DFT results

## monoclinic zirconium dioxide [P21/c], substitutional sulfur impurity at the oxygen site, charge -1, spin 1/2, on the O site with 3 Zr at a mean 2.09 Å, about C1 symmetry, nucleus: Zr with 7 O at 2.06 to 2.30 Å, 5.63 Å from the atom with the most spin
DD-PBE0 on HSE06 geometries results
remark: hardly checked against measurements for such a metal; much of the isotropic part may be the PAW potential's error; the isotropic part is numerically unsure by about 3 MHz; the orbital term is left out, and may be large; the isotropic part lacks core polarization
⁹¹Zr Fermi contact term A_iso: -5.21 MHz